Within B3LYP-D4/C-PCM with no outer waters, [Mn(H$_{3}$SiO$_{4}$)(H$_{2}$O)$_{5}$]⁺ in aqueous solution (octahedral, sextet, ligand bound by 1 O, protonated at O ×3; ligand, in any protonation state: silicate) is found to have a Mn–O(ligand) distance of 2.051 angstrom, a min. Mn–water bond length of 2.245 angstrom and a longest Mn–OH2 bond length of 2.272 angstrom.